crystal, space group, case, functional, VBM depth below vacuum [eV]
NaHS, P21/m, "(100) surface, 11.3 Å film", r2SCAN+D4, 5.17